DFT results

Crystal & Symmetry & Method & Formation energy [eV per atom] \\
\hline
rhombohedral intermetallic CoPd$_2$Cu & #160 & DFT-r2SCAN & 0.0 \\